First-principles data

Crystal, Symmetry, System, Theory, Result
Ru4Ca2Sr2SiGe3, I4mm, -, DFT (r2SCAN), density of states N(E) averaged over approximately EF ± 0.4 eV 0.389 states/eV per atom
YCuO3, R-3c, -, hybrid DFT (HSE06), density of states N(E) averaged over approximately EF ± 0.4 eV 0.182 states/eV per atom; Γ-point frequency of the computational cell's topmost phonon branch 625.4 cm-1
GaAlIr4Sr4Si2, I4mm, -, DFT (LDA), density of states N(E) averaged over approximately EF ± 0.4 eV 0.479 states/eV per atom; alloy formation enthalpy from the P4mm parent compounds Sr2Ir2GaSi and Sr2Ir2AlSi -0.479 meV/atom
Ta2TiHfGe2, I4mm, -, LAK, density of states N(E) averaged over approximately EF ± 0.4 eV 0.461 states/eV per atom
VNbN2, Pmm2, 2/2 superlattice, hybrid DFT (HSE06), density of states N(E) averaged over approximately EF ± 0.4 eV 0.108 states/eV per atom
ZrSc2Ba3O9, P-3m1, -, DFT-PBEsol, density of states N(E) averaged over approximately EF ± 0.4 eV 0.803 states/eV per atom; arithmetic mean of the Voigt and Reuss shear moduli 71.27 GPa; VRH Young's modulus 181.9 GPa; C11 225.6 GPa; C12 84.32 GPa; C13 96.51 GPa
AlIn3P2, Ibam, -, r²SCAN+SOC, density of states N(E) averaged over approximately EF ± 0.4 eV 0.251 states/eV per atom
Ag4Ni, I4/m, -, DFT (r2SCAN), density of states N(E) averaged over approximately EF ± 0.4 eV 0.563 states/eV per atom; Γ-point frequency of the computational cell's topmost phonon branch 183.1 cm-1
GeCSi6, Pm, -, rVV10, density of states N(E) averaged over approximately EF ± 0.4 eV 0.096 states/eV per atom
Sc2ZnIn, P4/mmm, -, HSE12s, density of states N(E) averaged over approximately EF ± 0.4 eV 0.511 states/eV per atom
SnNbTa2S8, Pmm2, -, rVV10, density of states N(E) averaged over approximately EF ± 0.4 eV 0.536 states/eV per atom
Sn4Pd4SrBa, P-1, -, DFT (r2SCAN), density of states N(E) averaged over approximately EF ± 0.4 eV 0.449 states/eV per atom; Γ-point frequency of the computational cell's topmost phonon branch 190.0 cm-1
Ni3Ir5Co, P31m, -, PBEsol+SOC, density of states N(E) averaged over approximately EF ± 0.4 eV 1.430 states/eV per atom; maximum local spin moment 1.005 μ_B; magnitude of the largest atomic orbital magnetic moment 0.035 μ_B
ScBaAs, P4/nmm, -, r²SCAN+SOC, density of states N(E) averaged over approximately EF ± 0.4 eV 0.892 states/eV per atom
Ce4Mn4SiGe3, I4mm, at 20 GPa, optB88-vdW, density of states N(E) averaged over approximately EF ± 0.4 eV 1.722 states/eV per atom
NiV2In3Se6, P-62m, -, DFT-PBEsol, density of states N(E) averaged over approximately EF ± 0.4 eV 0.713 states/eV per atom; spin polarization P close to the Fermi level 26.54 %; Γ-point frequency of the computational cell's topmost phonon branch 306.1 cm-1; maximum local spin moment 0.944 μ_B